First-principles data

With optB88-vdW, we obtain for ZrSnS4 in #156 (remark: doubtful: it includes the strain energy of another functional's geometry) a formation energy from the elements of -1.1 eV/atom. Experiment gives Ta2O5 (phase not stated) a formation enthalpy of -489 kcal/mol (298 K). Calculations on Ta2O5 (tantalum pentoxide) in #139 with SCAN (remark: doubtful: it includes the strain energy of another functional's geometry) yield a formation energy from the elements of -2.9 eV/atom. With GGA-PBEsol, we obtain for NbLi2Se2 in #115 (on the lattice of Li2CrSe2) a mean nearest-neighbor separation of 2.545 Å and an average distance from the Nb site to its 4 nearest neighbors of 2.541 Å. Calculations on ScTaMnCo in P4mm with GGA-PBEsol (remark: doubtful: it includes the strain energy of another functional's geometry) yield a formation energy from the elements of -0.2 eV/atom. Calculations on Pb3F5I in Cmc21 (+1.2% shear strain between [010] and [100]) with GGA-PBEsol yield a hole effective mass m_h* harmonically averaged over directions of 1.544 m₀, a ΔE vs. the undeformed cell of 0.008 meV per atom and a τ of 0.021 GPa. With HSE06@PBE, we obtain for MgCdS2 in #160 (+1% biaxial strain in the (0001) plane) a calculated band gap of 2.7 eV. Calculations on InScYN3 in #156 (+1.5% biaxial strain in the (0001) plane) with GGA-PBEsol yield a calculated band gap of 1.2 eV. Calculations on cubic perovskite strontium stannate (on the lattice of BaSnO3) with GLLB-SC yield an average electron effective mass of 0.24 m₀. Calculations on Ga2InN3 in #20 with PET-OMat-S (machine-learned potential) yield a cell volume per atom of 13 A^3/atom. With RPBE, we obtain for fluorite-type germanium dioxide a density of states within about 0.2 eV of the Fermi energy of 0.017 states/eV per atom. With PW91, we obtain for Co9NbTaTi in #99 (+2% biaxial strain in the (001) plane, other dimensions held) a density of states within about 0.4 eV of the Fermi energy of 1.283 states/eV per atom, a ΔE vs. the undeformed cell of 14.84 meV per atom and a mean in-plane stress (negative in compression) of 9.444 GPa. With WC, we obtain for a nanosheet of BiSb5Te9 (+2% uniaxial strain along a shortest lattice vector, other dimensions held) a hole effective mass m_h* harmonically averaged over directions of 0.782 m₀. In experiments on ZnO (P63mc), the hole mass is 0.59 m_e (overall value), the shear modulus is 46.3 GPa (wurtzite, single crystal, 298 K, Hill average from single-crystal constants, ultrasonic pulse), the Young's modulus is 122 GPa (single crystal), the C11 is 210 GPa (single crystal) and the C12 is 119.7 GPa (wurtzite). Calculations on wurtzite zinc oxide in #186 with GGA-PBE yield a hole effective mass m_h* harmonically averaged over directions of 0.398 m₀, a Voigt–Reuss–Hill shear modulus of 40.26 GPa, an aggregate Young's modulus Y (VRH) of 109.4 GPa, a stiffness matrix element C11 of 185.9 GPa and a stiffness matrix element C12 of 107.1 GPa. Calculations on Ti3Co3Ge2Si in P-6 with GGA-PBEsol yield a cell volume per atom of 13 A^3/atom. With PBE+U, we obtain for SbCo2GaO6 in R3 a total magnetic moment per atom of 0.0 Bohr magnetons per atom. Measurements on GaN (P63mc) find a band gap of 3.42 eV (wurtzite). Calculations on wurtzite GaN in P63mc with HSE06@PBE yield a calculated direct band gap of 3.207 eV.